Computed values

Compound  Space group  Case  Method  Remark  Result
(2×1) Si(100) with one fluorine atom chemisorbed on each atom of the surface dimers  -  etch step (*Si)2(*SiF)SiF + HF(g) → (*Si)(*SiF)SiF2 + *SiH (HF breaking the Si-Si back bond; biaxially strained by -2%), 1.14 nm² surface cell  r²SCAN+rVV10  -  zero-point correction to the activation barrier (from the adsorbed state) -0.10 eV; zero-point correction to the transition-state energy (relative to the separated reactants) -0.04 eV; zero-point correction to the adsorption energy before reaction 0.06 eV; zero-point correction to the reaction energy (from the separated reactants to the product) 0.03 eV
InGaZnO4  P2/m  Li on Zn's site, Ga and Zn ordered in rows, charge 0, spin 1/2, about C1 symmetry, nucleus: O with 1 Ga at 1.91 Å, 1 Li at 2.03 Å and 1 Zn at 2.03 Å, with the most spin  HSE06 hybrid DFT  -  isotropic ¹⁷O hyperfine coupling a -50.6 MHz; axial ¹⁷O hyperfine coupling b (A∥ = a + 2b) -127 MHz; quadrupole coupling eQVzz/h of ¹⁷O -13.7 MHz; field-gradient asymmetry η 0.35; net spin on the atom (in its Voronoi cell) 0.842 electrons; net s spin on the atom (in its PAW sphere) 0.012 electrons
SiMe3(NMe2) adsorbed on bare wurtzite ZnO(10-10)  -  0.75 intact molecules per nm²  ωB97M-V//r²SCAN+rVV10  not checked against measurements  adsorption energy (negative if bound) -1.67 eV
the gas-phase reaction SiCl2(CH3)2 → SiCl(CH2)(CH3) + HCl  -  -  transition-state theory on ωB97M-V//PBE0-D3(BJ) with Lindemann falloff  this method missed its lab check on main-group rates; the saddle lies below the separated products  log10 of the rate constant in s⁻¹ (300 °C, in 100 Pa of N2) -15.9
Ta(CH<sub>3</sub>O)<sub>3</sub>(NH<sub>3</sub>)* → Ta(CH<sub>3</sub>O)<sub>3</sub>* + NH<sub>3</sub>* on the N-terminated ε-TaN(10-11) surface  -  -  harmonic transition-state theory on RPBE//rev-vdW-DF2  -  log10 of the forward rate constant in s⁻¹ (200 °C) 5.9; log10 of the forward rate constant in s⁻¹ (300 °C) 7.3; log10 of the forward rate constant in s⁻¹ (400 °C) 8.3; log10 of the backward rate constant in s⁻¹ (300 °C, per site at unit coverages) -4.9
monoclinic hafnium oxide  P2<sub>1</sub>/c  molybdenum at an interstitial site (Mo<sub>i</sub>), net magnetization 1 μB (q = -3), 0 μB (q = -4)  r2SCAN meta-GGA  one charge is never the lowest (negative U); one charge would lose its carrier to a band; the host also self-traps holes; such energies were too low in their lab check  vertical emission energy if radiative (hole capture at charge -4) 3.90 eV
indium zinc oxide (amorphous, 5 In per 1 Zn)  -  defect-free, melt-quenched sample 2  LAK ΔSCF on r²SCAN geometries  such values missed their lab check; a learned potential made the glass  change in the mean binding-energy difference O 1s less In 3d (relative to crystalline In2O3) -0.17 eV; change in the mean binding-energy difference O 1s less Zn 2p (relative to crystalline ZnO) -0.35 eV
W(110) (clean surface)  -  MoOCl4 adsorbed on a full inhibitor layer of 3-hexyne (bound by hexyne → C6H9* + ½ H2; 3.4 per nm²), less one molecule per cell,, 1.48 nm² supercell  transition-state theory on rev-vdW-DF2//r²SCAN+rVV10  not checked against measurements; with estimated vibrations  Arrhenius activation energy of molecular desorption (400 °C) 2.67 eV; log10 of the rate constant of molecular desorption in s⁻¹ (250 °C) -7.8; log10 of the rate constant of molecular desorption in s⁻¹ (400 °C) -2.0; log10 of the rate constant of molecular desorption in s⁻¹ (550 °C) 1.6